Simulation summary

crystal & symmetry & case & theory & remark & result \\
\hline
Ca₂CuGe₃Zn₄ & C222 & silicon incorporated on the germanium sublattice (4-fold site), sublattice concentration 1/9 & PBEsol & - & lattice constant a 5.743 Å; lattice constant b 5.739 Å; length of lattice vector c 10.77 Å; average distance from the dopant site to its 4 nearest neighbors 2.450 Å; ΔV_atom/V_atom -0.564 % \\
Ruddlesden-Popper O₄Sr₂Ti & - & tungsten incorporated on the titanium sublattice, sublattice concentration 1/9 & r²SCAN & doubtful & substitutional energy 4.05 eV \\
InNSc₂ & Cmcm & (001) surface plane, 4.5 Å slab & r²SCAN+D3(BJ)-ATM & - & D(E) averaged from about 0.2 eV below to about 0.2 eV above E_F 0.551 states/eV per atom \\
GeIrTi & P-62c & lead incorporated on the germanium sublattice, sublattice concentration 1/12 & MACE-MPA-0 (machine-learned potential) & - & substitutional energy 1.58 eV \\